[transition-state theory on optB88-vdW//r²SCAN+rVV10 (no better than guessing on published processes)] (100)-oriented Cu2O carrying 5.6 OH/nm² in bridge sites (simulating copper's native oxide) relative to methyl-capped amorphous SiO2 carrying 2.8 Si-CH3 and 1.4 residual OH per nm² (simulating SiOCH), initial uptake of bis(ethylcyclopentadienyl)ruthenium after the inhibitor bis(dimethylamino)dimethylsilane (100 Pa; a full layer wherever it stays), at 10 Pa precursor (remark: r2SCAN+rVV10 missed its lab check on sticking probabilities; first steps on ideal surfaces, not a film's selectivity; one patch of a glass that a learned potential made; the slab may have a lower form; this approach missed its lab check on selectivity; uptake on SiOCH may be too high; uptake on oxidised Cu is rough): log₁₀ of the uptake-rate ratio of oxidized Cu to SiOCH at 150 °C = 10.1, log₁₀ of the uptake-rate ratio of oxidized Cu to SiOCH at 250 °C = 7.6, log₁₀ of the uptake-rate ratio of oxidized Cu to SiOCH at 350 °C = 5.7